Calculated properties

Compound, System, Theory, Remark, IR intensity per cell from the dynamic dipole normal to the surface [km/mol]
clean Si(001)-2×1, "band of the Si-H stretch of SiH bonded to three Si (one mode per cell) at the reacting site after the step NH3(g) → NH2* + H* (at the two atoms of one dimer (bare Si and bare Si)), 2.4 nm² cell", DFT (PBEsol), not checked against measurements; the product may have lower forms, 13
"hydroxylated α-cristobalite SiO2(101) (single silanols, 4.9 OH/nm²)", "band of the bend of CH bonded to two C and Hf (mixed with the bend of OH bonded to Si; the 5th highest in wavenumber of 6 such; 3 modes per cell) at the reacting site after the step O-Hf(C5H5)(NMe2)2* → O-HfH(C5H5)(NMe2)* + MeN=CH2 (earlier: HfCp(NMe2)3 binds at O-H and loses NMe2 as HNMe2), 1.6 nm² cell", r2SCAN+rVV10, not checked against measurements; the product may have lower forms, 74